Simulation summary

GaAlAs2O8 (P-31m) was studied in r2SCAN+rVV10, where its shear modulus μ equals 129 GPa and its E equals 324 GPa.